Crystal & Space group & System & Theory & Remark & Result \\
\hline
silicon & - & bismuth–nitrogen defect pair (Bi$_\text{Si}$–N$_\text{i}$), charge 0, Cs symmetry, local vibrational mode: the 3rd highest of 3, mostly of atoms other than the defect's N & r²SCAN & - & isotopic shift in harmonic frequency on replacing the defect's ¹⁴N with ¹⁵N -0.8 cm-1 \\
4H-silicon carbide & - & carbon–fluorine defect pair (C$_\text{Si}$–F$_\text{C}$), 4H polytype, charge +3, Cs symmetry, local vibrational mode: the 2nd highest of 2 & r²SCAN & may lie within the host's longitudinal optical band & Δω$_{harm}$ (¹²C→¹³C at defect C) -18.8 cm-1 \\
quartz (silica) & #154 & carbon–copper defect pair (C$_\text{Si}$–Cu$_\text{i}$), charge +1, C2 symmetry, local vibrational mode: the 3rd highest of 4, in a phonon gap & r²SCAN & its lab check passed, but had no case like this; the structure may be metastable in r2SCAN & Δω$_{harm}$ (¹²C→¹³C at defect C) -9.2 cm-1 \\